Simulation summary

## PbFCl-type praseodymium oxychloride (space group No. 129), (103) face, Cl termination above PrO
r2SCAN results
perpendicular relaxation of the outermost chlorine atoms away from the slab's central plane: 0.20 Å

## InGa2AlO6 (space group No. 15), (100) face, Ga termination above O
r2SCAN results
perpendicular relaxation of the outermost gallium atoms away from the slab's central plane: -0.63 Å

## HfTi2Pt4Sb4 (space group No. 121), (001) face, a half-occupied layer of HfSb2 termination above 2 Pt
r2SCAN results
perpendicular relaxation of the outermost antimony atoms away from the slab's central plane: -0.04 Å
perpendicular relaxation of the outermost hafnium atoms away from the slab's central plane: -0.07 Å

## Chevrel-phase Mo3Te4, (10-11) face, Te termination above Te and Mo
r2SCAN results
perpendicular relaxation of the outermost tellurium atoms away from the slab's central plane: -0.01 Å

## KCu2VS4 (space group Ama2), (010) surface, ending in S over K
r2SCAN results
perpendicular relaxation of the outermost sulfur atoms away from the slab's central plane: 0.02 Å

## CaC2O4 (space group Pmna), (301) surface, ending in CaCO2 over CO2
r2SCAN results
perpendicular relaxation of the outermost calcium atoms away from the slab's central plane: -0.11 Å
perpendicular relaxation of the outermost carbon atoms away from the slab's central plane: -0.09 Å

## NaAuIn2 (space group Cmcm), (001) surface, ending in half a plane of NaAu over In
r2SCAN results
perpendicular relaxation of the outermost sodium atoms away from the slab's central plane: 0.00 Å
perpendicular relaxation of the outermost gold atoms away from the slab's central plane: -0.61 Å

## Ca5Mg4Rh4 (space group No. 87), (110) face, a half-occupied layer of Ca termination above Ca and Rh
r2SCAN results
perpendicular relaxation of the outermost calcium atoms away from the slab's central plane: -0.07 Å